First-principles data

Experiment gives unstrained Ni2YB2C (I4/mmm) a band gap of 0 eV (a metal, no gap). When Ni2YB2C [I4/mmm] (uniaxial strain ε = -2% along [001]) is calculated with PBEsol, the calculated energy gap is 0.00 eV. We ran PBE+D3(BJ) on Mo3WS4Se4 [P3m1] ((0001) in-plane biaxial strain of +2.4%) and found that its E_strained − E_unstrained is 15.69 meV/atom and its mean in-plane normal stress in the tension-positive convention is 5.595 GPa. Measurements on unstrained HfO2 (phase not stated) find a smallest direct gap of 5.9 eV. We ran WC on tetragonal HfO2 ((001) in-plane biaxial strain of +0.5%) and found that its calculated min. direct gap is 4.605 eV. We ran PBE on Ta3Mo2CrN6 [P3m1] and found that its mean density of states in a window of roughly ±0.4 eV centred on EF is 0.437 states/eV per atom. In experiments on MnBr2 (CdI2 type, P-3m1), the density is 4.385 g/cm³ (298 K, pycnometry in toluene). We ran rev-vdW-DF2 on MnBr2 [P42/mnm] (remark: not the ground state) and found that its D_calc is 4.464 g/cm³, its average distance from each atom to its closest neighbor is 2.647 angstrom, its length of lattice vector a is 6.380 angstrom, its c-axis lattice parameter is 3.925 angstrom and its Mn-site bond length averaged over the 4 nearest neighbours is 2.647 angstrom. We ran r2SCAN on VLuS4 [I41/amd] (uniaxial strain ε = -3% along [110]) and found that its cell volume per atom is 23.0 Å3/atom. When PbHfCs4Cl12 [R-3m] is calculated with PBEsol, the D_calc is 3.985 g/cm³, the average distance from each atom to its closest neighbor is 2.753 angstrom, the length of lattice vector a is 7.343 angstrom, the c-axis lattice parameter is 35.95 angstrom and the Pb-site bond length averaged over the 6 nearest neighbours is 2.538 angstrom. We ran PBEsol on SnNiAg2 [P4/nmm] ((001) in-plane biaxial strain of -3%) and found that its mean density of states in a window of roughly ±0.2 eV centred on EF is 0.514 states/eV per atom and its mean in-plane normal stress in the tension-positive convention is -1.637 GPa. When Nb2TaC3 [C2/m] (ordering with C2/m symmetry, 44% of pairs unlike) is calculated with PBEsol, the mean density of states in a window of roughly ±0.4 eV centred on EF is 0.435 states/eV per atom. When CrMo5Zr2N8 [P2/m] ((001) in-plane biaxial strain of +3.6%) is calculated with PBEsol, the cell volume per atom is 10.6 Å3/atom. We ran PBE on a 2D sheet of SnTaS4 (in-plane strain: +3%, biaxial) and found that its workfunction is 5.78 eV. We ran GW (G0W0@PBE) on Hf2TiO6 [P-3m1] and found that its calculated min. direct gap is 3.538 eV.